Zr2Al2O7 in the amorphous state, reaction Al-O + H2O → Al-OH + H-O of one molecule with one Al-O bond, attack at Al with 5 O nearest neighbors, breaking a typical 1.82 Å bond to O, which has 1 Al and 2 Zr neighbors and bond angles of 108° and 136° with that bond by r²SCAN+rVV10 (remark: barely checked against measurements; a learned potential made the glass; other bonds change too; probably about 0.2 eV too low, to judge by coupled cluster on molecules; the search is unsure in glasses with a metal; the attacked bond doesn't fully break; a higher saddle may lie on the way) -> reaction barrier measured from the free molecule and the empty glass 1.18 eV